tetragonal SrCa$_2$Au$_3$(110) (space group P4/mmm, no. 123), thickness t = 12.9 Å; DFT-HSE06 (remark: doubtful: it includes the strain energy of another functional's geometry); surface energy: 0.58 J/m²